[DD-PBE0 on HSE06 geometries] 4H-SiC (space group P63mc), vanadium (V, which isn't a vacancy) on Si's site next to a vacancy of C, 4H polytype, charge +2, spin 1/2, on the hexagonal site of C and the quasi-cubic site of Si, about Cs symmetry, nucleus: Si with 4 C at 1.88 to 1.90 Å, 3.23 Å from the atom with the most spin, mean of 2 alike (remark: the isotropic part lacks core polarization): isotropic ²⁹Si hyperfine coupling a = -12.4 MHz, axial ²⁹Si hyperfine coupling b (A∥ = a + 2b) = -0.90 MHz